Sn solute atom at the [001] symmetric tilt Σ5 (310) grain boundary in face-centred cubic Ir (A = 0.94 nm² per solute) was studied in RPBE (remark: the same calculation in r2SCAN missed its lab check), where its segregation energy at the preferred site with respect to the substitutional position in bulk Ir (negative = exothermic) equals -1.14 eV.